{"formula": "CH3NCH2 adsorbed on Al-terminated Al3Ti(110) precovered with 8.6 C per nm²", "case": "1.4 nm² cell", "xc": "rev-vdW-DF2", "remark": "the surface itself rearranges; the layer rearranges into a lower form than its reference; the layer has a lower arrangement that the search missed; may include a further rebuilding of the surface", "shortest bond from adsorbate C to surface Al [Å]": 2.00, "shortest bond from adsorbate N to surface Al [Å]": 1.80, "longest C-H bond length within the adsorbate [Å]": 1.12, "longest C-N bond length within the adsorbate [Å]": 1.47}
{"formula": "adsorbed cyclo[C(CH)CCCHCH] on the Al-terminated Ni2Al3(10-11) surface", "xc": "rev-vdW-DF2", "shortest bond from adsorbate C to surface Al [Å]": 1.96, "longest C-H bond length within the adsorbate [Å]": 1.10, "longest C-C bond length within the adsorbate [Å]": 1.49}
{"formula": "CH3C(CH3)CH3/NiAl(100) (Al-terminated)", "xc": "rev-vdW-DF2", "shortest bond from adsorbate C to surface Al [Å]": 2.07, "C-C bond length within the adsorbate [Å]": 1.53}